{"compound": "YScGeSe", "space_group": "R3m, no. 160", "method": "HSE06", "computed band-gap energy [eV]": 0.00}